First-principles data

Formula, Symmetry, Method, Calculated band gap [eV]
Ti6TaNb2, Ibam, r2SCAN, 0.00